{"compound": "Cp adsorbed on Al/Ni-terminated NiAl(110) precovered with 2.4 Ni(Cp) per nm²", "system": "1.64 nm² cell", "method": "r2SCAN+rVV10//rev-vdW-DF2", "remark": "the same calculation in rev-vdW-DF2 missed its lab check on clean surfaces; the clean surface's cell may differ in width", "weakening of adsorption relative to the clean surface (positive if weaker) [eV]": 0.51}